DFT results

| compound | space group | theory | result |
|---|---|---|---|
| Cu<sub>8</sub>Be<sub>15</sub>Ga<sub>8</sub>SnTe<sub>32</sub> | P-4 | HSEsol | ΔE<sub>f</sub> -0.40 eV atom⁻¹ |
| Ba<sub>2</sub>CuScO<sub>4</sub> | P4/mmm | HSE06 | theoretical VBM–CBM gap 3.46 eV |